DFT results

Compound, System, Method, Remark, Result
melt-quenched amorphous O66.67Zr33.33, "Ti on the Zr site, mean over sites", DFT-HSE06, this method missed its lab check; a learned potential made the glass; only 1 of 6 sites gave a value, "-1 → -2 charge transition level above the valence band top, atoms fixed in the relaxed structure of charge state -1 5.28 eV; vertical CTL (-1 → -2) depth from the CBM -0.30 eV"
melt-quenched amorphous O66.67Hf16.67Si16.67, "Hf-on-Si antisite defect, mean over sites", DFT-HSE06, this method missed its lab check; a learned potential made the glass, "+1 → 0 charge transition level above the valence band top, atoms fixed in the relaxed structure of charge state +1 2.46 eV; vertical CTL (+1 → 0) depth from the CBM 3.45 eV"
melt-quenched amorphous O66.67Si33.33, "Se on the Si site, mean over sites", DFT-HSE06, this method missed its lab check; a learned potential made the glass; HSE06 spreads holes too much in silica, "+2 → +1 charge transition level above the valence band top, atoms fixed in the relaxed structure of charge state +2 3.92 eV; vertical CTL (+2 → +1) depth from the CBM 3.58 eV; +1 → 0 charge transition level above the valence band top, atoms fixed in the relaxed structure of charge state +1 3.05 eV; vertical CTL (+1 → 0) depth from the CBM 4.45 eV; 0 → +1 charge transition level above the valence band top, atoms fixed in the relaxed structure of charge state 0 0.16 eV; vertical CTL (0 → +1) depth from the CBM 7.34 eV"
melt-quenched amorphous O63.64Zr18.18Al18.18, "Mn on the Zr site, mean over sites", DFT-HSE06, this method missed its lab check; a learned potential made the glass; only 1 of 6 sites gave a value, "0 → +1 charge transition level above the valence band top, atoms fixed in the relaxed structure of charge state 0 -0.28 eV; vertical CTL (0 → +1) depth from the CBM 5.25 eV"
melt-quenched amorphous O62.5Al25Si12.5, "Cu at an interstitial site, mean over sites", DFT-HSE06, this method missed its lab check; a learned potential made the glass; HSE06 spreads holes too much in silica, "+2 → +1 charge transition level above the valence band top, atoms fixed in the relaxed structure of charge state +2 3.00 eV; vertical CTL (+2 → +1) depth from the CBM 2.74 eV; 0 → +1 charge transition level above the valence band top, atoms fixed in the relaxed structure of charge state 0 2.40 eV; vertical CTL (0 → +1) depth from the CBM 3.34 eV; 0 → -1 charge transition level above the valence band top, atoms fixed in the relaxed structure of charge state 0 5.69 eV; vertical CTL (0 → -1) depth from the CBM 0.08 eV"
amorphous HfO2, "interstitial Cu, mean over sites", DFT-HSE06, this method missed its lab check; a learned potential made the glass, "+3 → +2 charge transition level above the valence band top, atoms fixed in the relaxed structure of charge state +3 1.87 eV; vertical CTL (+3 → +2) depth from the CBM 3.71 eV; +2 → +1 charge transition level above the valence band top, atoms fixed in the relaxed structure of charge state +2 3.54 eV; vertical CTL (+2 → +1) depth from the CBM 2.07 eV; +1 → +2 charge transition level above the valence band top, atoms fixed in the relaxed structure of charge state +1 0.70 eV; vertical CTL (+1 → +2) depth from the CBM 4.92 eV"